Computed values

crystal; symmetry; case; theory; remark; result
Ga2 Ge1 Te1; I-42d; gap: G0W0, wavelength: 248, thickness: 500; G₀W₀@r2SCAN; -; computed G₀W₀ quasiparticle gap to which the spectrum is aligned 1.18 eV
BaNiO2; Cmcm; wavelength: 430, thickness: 400, diameter: 20, bias: 0.8, gap: HSE06, bands: semilocal, shift: -0.16; HSE06, with r2SCAN's spin-orbit correction and a shift set by hand; with an input set by hand; computed band gap energy Eg of the photodiode material 2.52 eV